Calculated properties

Li2Ga2TiGeO8 (P2221)
functional: HSE06 hybrid DFT
calculated energy gap: 4.76 eV